First-principles data

GGA-PBEsol run on CaCu5-type ThNi5 finished: density of electronic states g(E) within roughly 0.2 eV on either side of the Fermi level = 1.071 states/eV per atom, electron spin polarization in an energy window around EF = -23.84 %, maximum local spin moment = 0.258 Bohr magnetons